Computed values

formula; method; excess volume introduced by the dopant [Å^3]; energy left over after taking out the dopant atom [eV]; residual volume change after dopant removal (absolute value) [Å^3]
substitutional antimony impurity at the Si₀.₅Ge₀.₅/amorphous Ti₀.₆₂(Si,Ge)0.38 junction (sample 3, atomic plane 1, germanium site 3, adjacent to 3 titanium, 1 germanium and 2 silicon atoms); r²SCAN; 4.97; 0.0013; 0.047
As impurity occupying Si site 7 in layer 2 of an amorphous Ti₀.₅₀Si₀.₅₀ contact to Si (2 Ti and 4 Si neighbors, wide sample 1); r²SCAN; 4.15; -0.00024; 0.099
As_Ge at the a-Ti₀.₃₃(Si,Ge)0.67/Si₀.₅Ge₀.₅ contact (plane 3, site 3, 3 Ge + 1 Si neighbours, sample 3); r²SCAN; 0.135; 0.00074; 0.23
Ge-site C impurity in the amorphous overlayer of Ti₀.₅₀(Si,Ge)0.50/Si₀.₅Ge₀.₅ contact sample #13 (site #3, neighbors Ti ×5, Ge ×1, Si ×1); r²SCAN; -22.8; 0.00051; 0.0077
B for Si in the film (site 1, with 1 Ti, 3 Ge and 1 Si as neighbours) at a contact of amorphous Ti0.50(Si,Ge)0.50 on Si0.5Ge0.5, sample 18; r²SCAN; -11.0; 0.00059; 0.13
Sb for Si in the film (site 1, with 1 Ti and 3 Si as neighbours) at a contact of amorphous Ti0.50Si0.50 on Si, sample 10; r²SCAN; 4.31; 0.00072; 0.014
sample 1 of the junction between amorphous Ti₀.₅₀Si₀.₅₀ and the underlying Si with one S atom in an interstice of the film (site 2, coordination shell of 1 Ti and 4 Si); r²SCAN; 9.43; 0.00031; 0.020
P for Si in plane 3 (site 1, with 4 Si as neighbours) at a contact of amorphous Pt0.50Si0.50 on Si, sample 2; r²SCAN; -1.23; -0.045; 1.3
substitutional Ga on Si site 1 of plane 2, with 4 Si nearest neighbors, in sample 2 of an amorphous Ti₀.₃₃Si₀.₆₇ contact to Si; r²SCAN; 0.638; 0.00015; 0.46
B for Si in plane 4 (site 1, with 4 Si as neighbours) at a contact of amorphous Ti0.50Si0.50 on Si, sample 5; r²SCAN; -11.1; 0.00029; 0.082
substitutional P on Si site 4 of plane 3, with 4 Si nearest neighbors, in sample 15 of an amorphous Ti₀.₅₀Si₀.₅₀ contact to Si; r²SCAN; 0.427; 0.00075; 0.082
S impurity occupying Si site 1 in layer 4 of an amorphous Ti₀.₅₀(Si,Ge)0.50 contact to Si₀.₅Ge₀.₅ (2 Ge and 2 Si neighbors, wide sample 5); r²SCAN; -1.88; 0.00091; 0.54